formula & theory & remark & thermochemical threshold at 0 K [eV] \\
\hline
ion-pair production in the gas phase (e + TaO2Cl → TaOCl⁺ + O⁻ + e) & ωB97M-V//ωB97X-D3(BJ) & not checked against measurements & 13.36 \\
gas-phase dissociative electron attachment e⁻ + Nb(NtBu)H3 → Nb(NtBu)H2⁻ + H & B2GP-PLYP-D3(BJ)//ωB97X-D3(BJ) & not checked against measurements & 2.12 \\